Computed values

Within PBEsol, Mg₃Ni₄Pd₂Sb₃ (Imm2) is found to have an energy of formation of -0.35 eV per atom.
Within optB88-vdW, TiRh₂Ga (P4/mmm) (remark: doubtful: it includes the strain energy of another functional's geometry) is found to have an energy of formation of -0.70 eV per atom.